Computed values

[LDA] (Zn, Ti) co-doped layered hexagonal AlN with 8.33% Zn and 8.33% Ti on the cation sites, layers held flat, lattice-matched in plane to wurtzite (0001), biaxially strained by -3%, one SQS supercell (Al40Zn4Ti4N48) (remark: the same calculation in HSE06 missed its lab check): calculated band gap (counting any defect levels) = 1.26 eV
[HSE06 on r2SCAN+rVV10 geometries] wurtzite AlN with In on 16.7% of the cation sites and La on 16.7% of the cation sites, stress-free, one quasi-random Al32In8La8N48 cell, uniform polarization reversal through the layered hexagonal structure: calculated band gap (at the transition state) = 2.44 eV
[HSE06 on r2SCAN+rVV10 geometries] polar orthorhombic (Pca21) HfO2 with Gd on 12.5% of the cation sites and compensating vacancies on 3.12% of the O sites, (001) film at +2% biaxial strain, one quasi-random Hf28Gd4O62 cell, uniform polarization reversal with oxygen crossing the cation planes, through Pbcm (remark: 4f levels left out): calculated band gap (at the transition state) = 4.85 eV
[HSE06 on r2SCAN+rVV10 geometries] tetragonal P42/nmc ZrO2 with Al substituting 12.5% of the cation sites and charge-compensating vacancies on 3.12% of the O sites, 0% biaxial strain relative to the polar phase's (111) plane, lowest-energy orientation for this phase, one Zr28Al4O62 SQS cell (remark: not checked against measurements; the tetragonal cell is distorted, and is tetragonal only on average): calculated band gap (counting any defect levels) = 5.42 eV
[HSE06 on r2SCAN+rVV10 geometries] vacancy-compensated Ga-doped Pca2₁ ZrO2, Ga on 6.25% of cation sites and vacancies on 1.56% of O sites, (001) thin film under -2% biaxial strain, one quasirandom Zr30Ga2O63 supercell (remark: not checked against measurements): calculated band gap (counting any defect levels) = 5.24 eV
[HSE06 on r2SCAN+rVV10 geometries] P21/c Hf0.5Zr0.5O2 co-doped with 6.25% La on the cation sublattice and 3.12% Cl on the anion sublattice, fully relaxed, single Hf15Zr15La2O62Cl2 SQS (remark: not checked against measurements): calculated band gap (counting any defect levels) = 5.28 eV
[r2SCAN+rVV10] monoclinic HfO2, space group P21/c, with Al on 6.25% and Nb on 6.25% of cation sites, +2% biaxial strain relative to the polar phase's (001) plane, lowest-energy orientation for this phase, one Hf28Al2Nb2O64 SQS cell (remark: not checked against measurements): calculated band gap (counting any defect levels) = 3.47 eV
[HSE06 on r2SCAN+rVV10 geometries] vacancy-compensated Ca-doped Pca2₁ Hf0.25Zr0.75O2, Ca on 3.12% of cation sites and vacancies on 1.56% of O sites, fully relaxed, one Zr24Hf7CaO63 SQS, lowest unconstrained polarization switching pathway found for 32 f.u.: calculated band gap (at the transition state) = 5.49 eV
[PBEsol] Er-doped rutile TiO2 with 1 Er replacing Ti and 1 interstitial H per 16 formula units, energetically preferred among sampled configurations, mechanically free, P1 structure (remark: not checked against measurements; the rutile cell can't hold a distortion that may lower it; 4f levels left out): calculated band gap = 1.96 eV
[HSE06 on r2SCAN+rVV10 geometries] zinc blende AlN with Be on 4.17% of the cation sites and Sn on 4.17% of the cation sites, stress-free, one quasi-random Al44Be2Sn2N48 cell (remark: this method missed its lab check): calculated band gap (counting any defect levels) = 3.93 eV
[HSE06 on r2SCAN+rVV10 geometries] Ba-substituted perovskite SrTiO3 (4 Ba on Sr sites per 8 formula units), one quasi-random cell, (110) film at -2% biaxial strain, space group Ama2 (remark: not checked against measurements; for one orientation of the dopants): calculated band gap = 3.45 eV
[HSE06 on r2SCAN+rVV10 geometries] Si,Ti co-doped antipolar orthorhombic Pbca HfO2 with 6.25% Si and 6.25% Ti on the cation sites, fully relaxed, single Hf28Si2Ti2O64 SQS (remark: not checked against measurements): calculated band gap (counting any defect levels) = 4.44 eV
[HSE06 on r2SCAN+rVV10 geometries] α-In2Se3-type AlInSSe2 monolayer, atomic planes Se/Al/S/In/Se from bottom to top, polar initial geometry, 4-coordinated metal lower and 6-coordinated metal upper, then relaxed (remark: not checked against measurements): calculated band gap = 1.95 eV
[HSE06 on r2SCAN+rVV10 geometries] Ba:Hf0.5Zr0.5O2 in the antipolar Pbca phase, 3.12 cation% Ba, with compensating V_O on 1.56% of O sites, 0% biaxial strain relative to the polar phase's (111) plane, lowest-energy orientation for this phase, one Zr16Hf15BaO63 SQS cell (remark: not checked against measurements): calculated band gap (counting any defect levels) = 5.54 eV
[LDA] tetragonal P42/nmc ZrO2 with Si and Ti substituting 6.25% and 6.25% of the cations, respectively, fully relaxed, single Zr28Si2Ti2O64 SQS (remark: not checked against measurements): calculated band gap (counting any defect levels) = 2.88 eV
[HSE06 on r2SCAN+rVV10 geometries] zinc blende AlN with C on 2.08% of the anion sites and O on 2.08% of the anion sites, stress-free, Al48CN46O cell (remark: this method missed its lab check): calculated band gap (counting any defect levels) = 3.52 eV
[HSE06] polar orthorhombic (Pca21) HfO2 with La on 12.5% of the cation sites and compensating vacancies on 3.12% of the O sites, with the dopants filling adjacent cation planes in turn, normal to the polar phase's b axis, no external stress, supercell composition Hf28La4O62 (remark: not checked against measurements): calculated band gap (counting any defect levels) = 5.07 eV
[HSE06 on r2SCAN+rVV10 geometries] Ti-doped polar orthorhombic Hf0.5Zr0.5O2 (Pca2₁) with Ti on 12.5% of cation sites, (001) film, εxx = εyy = -2%, single SQS cell (Hf14Zr14Ti4O64), lowest unconstrained switching pathway found, 32 f.u. switched: calculated band gap (at the transition state) = 4.66 eV
[HSE06 on r2SCAN+rVV10 geometries] polar orthorhombic (Pca21) ZrO2 with Ba on 6.25% of the cation sites and Ta on 12.5% of the cation sites, stress-free, one quasi-random Zr26Ta4Ba2O64 cell (remark: not checked against measurements): calculated band gap (counting any defect levels) = 4.60 eV
[HSE06 on r2SCAN+rVV10 geometries] tetragonal P42/nmc Hf0.5Zr0.5O2 with Al and W substituting 12.5% and 6.25% of the cations, respectively, fully relaxed, single Hf13Zr13Al4W2O64 SQS (remark: not checked against measurements; the tetragonal cell is distorted, and is tetragonal only on average): calculated band gap (counting any defect levels) = 4.32 eV
[HSE06 on r2SCAN+rVV10 geometries] 4-layer stack of GaSe in AbbA CaaC BccB CbbC stacking, sites labeled bottom to top, uppercase for anions and lowercase for cations (remark: not checked against measurements): calculated band gap = 2.13 eV
[HSE06 on r2SCAN+rVV10 geometries] polar orthorhombic (Pca21) Hf0.5Zr0.5O2 with uncompensated vacancies on 3.12% of the O sites, (001) film at -2% biaxial strain, one quasi-random Hf16Zr16O62 cell (remark: not checked against measurements): calculated band gap (counting any defect levels) = 2.43 eV
[LDA] anatase TiO2 with 4 Sb for Ti and 1 Ti vacancy in 16 formula units, lowest arrangement found, stress-free, space group P1 (remark: not checked against measurements): calculated band gap = 2.57 eV
[PBEsol] (Ca, Sn) co-doped layered hexagonal GaN with 12.5% Ca and 12.5% Sn on the cation sites, layers held flat, fully relaxed, single Ga36Ca6Sn6N48 SQS (remark: the same calculation in HSE06 missed its lab check): calculated band gap (counting any defect levels) = 0.53 eV
[HSE06 on r2SCAN+rVV10 geometries] tetragonal P42/nmc HfO2 with Ca substituting 6.25% of the cation sites and charge-compensating vacancies on 3.12% of the O sites, -2% biaxial strain relative to the polar phase's (001) plane, lowest-energy orientation for this phase, one Hf30Ca2O62 SQS cell (remark: not checked against measurements; the tetragonal cell is distorted, and is tetragonal only on average): calculated band gap (counting any defect levels) = 5.72 eV
[HSE06] monoclinic (P21/c) HfO2 with Sc on 6.25% of the cation sites and V on 6.25% of the cation sites, stress-free, one quasi-random Hf28Sc2V2O64 cell (remark: not checked against measurements): calculated band gap (counting any defect levels) = 3.44 eV
[r2SCAN+rVV10] rutile TiO2 with 1 Ti replaced by Be and 1 by W in a supercell of 16 formula units, energetically preferred among sampled configurations, mechanically free, P1 structure (remark: not checked against measurements; the rutile cell is partly reconstructed; the rutile cell can't hold a distortion that may lower it): calculated band gap = 2.35 eV
[HSE06 on r2SCAN+rVV10 geometries] 180°-rotated ZnCl2 homobilayer of CdI2 type in the AbC AcB stacking, sites labeled bottom to top, uppercase for anions and lowercase for cations (remark: not checked against measurements): calculated band gap = 6.03 eV
[HSE06 on r2SCAN+rVV10 geometries] wurtzite AlN co-doped with Mg (25% of cation sites) and W (8.33% of cation sites), fully relaxed, one Al32Mg12W4N48 SQS, lowest unconstrained polarization switching pathway found for 48 f.u.: calculated band gap (at the transition state) = 1.07 eV
[HSE06 on r2SCAN+rVV10 geometries] antipolar orthorhombic (Pbca) HfO2 with Y on 6.25% of the cation sites and compensating vacancies on 1.56% of the O sites, clamped to the polar phase's (001) plane at 0% biaxial strain, in its own lowest orientation, one quasi-random Hf30Y2O63 cell (remark: not checked against measurements): calculated band gap (counting any defect levels) = 5.54 eV
[HSE06 on r2SCAN+rVV10 geometries] wurtzite GaN co-doped with Li (4.17% of cation sites) and P (4.17% of cation sites), zero stress, one Ga44Li2P2N48 SQS supercell, coherent switching path through the planar layered-hexagonal structure: calculated band gap (at the transition state) = 2.51 eV
[HSE06] wurtzite GaN with Zn on 25% of the cation sites and Ge on 25% of the cation sites, stress-free, one quasi-random Ga24Zn12Ge12N48 cell (remark: this method missed its lab check): calculated band gap (counting any defect levels) = 1.99 eV